Simulation summary

HgZnGaP2 [P2/m]
functional: GGA-PBE
mean distance from the P site to its 2 nearest neighbours: 2.370 Å